Simulation summary

Formula & System & Functional & Remark & Result \\
\hline
the aqueous conversion of [Cu(S2O3)(H2O)3]⁻ (roughly seesaw, singlet, ligand bound by 1 S) to [Cu(S2O3)(H2O)]⁻ (linear, singlet, ligand bound by 1 S) & balanced by liquid water; ligand, in any protonation state: thiosulfate & ωB97M-V/SMD//B3LYP-D4 with no outer waters & not checked against measurements & standard Gibbs energy change at 25 °C -4.1 kJ/mol \\
SiOCH, modeled as methylated amorphous SiO2 with 2.8 Si-CH3 and 1.4 OH per nm² & bis(diethylamino)silane adsorbed on a full inhibitor layer of (dimethylamino)trimethylsilane (bound by SiMe3(NMe2) + H* → SiC3H9* + C2H7N; 0.7 per nm²), 1.45 nm² surface unit cell & transition-state theory on r2SCAN+rVV10 & not checked against measurements; one patch of a glass that a learned potential made; the slab may have a lower form; with estimated vibrations & Arrhenius activation energy of molecular desorption (250 °C) 0.65 eV; log10 of the prefactor of molecular desorption in s⁻¹ (250 °C) 18.9; log10 of the rate constant of molecular desorption in s⁻¹ (150 °C) 11.1; log10 of the rate constant of molecular desorption in s⁻¹ (250 °C) 12.6 \\